Computed values

| Formula | Space group | Method | Result |
|---|---|---|---|
| GaSCl | Pmn2₁ | r2SCAN+rVV10 | hole density of states mass 3.6 m_e; effective density of valence states at 300 K 1.7e+20 per cm³; distance to the next valence band 0.00 eV |
| cubic Laves phase NaPt₂ | - | DFT (r2SCAN) | reflectance (450 nm) 64 %; reflectance (550 nm) 75 %; reflectance (633 nm) 74 %; reflectance (650 nm) 73 % |
| UCo4B4 | P42/nmc | DFT (r2SCAN) | nearest neighbours (B–B) 1.74 Å; nearest neighbours (Co–B) 2.06 Å; nearest neighbours (U–Co) 2.83 Å |
| sodium niobium oxide | R3c | DFT (r2SCAN) | electron density of states mass 3.2 m_e; effective density of conduction states at 300 K 1.4e+20 per cm³; distance to the next conduction band 0.00 eV; hole mass 3.6 m_e; hole density of states mass 14 m_e; effective density of valence states at 300 K 1.3e+21 per cm³ |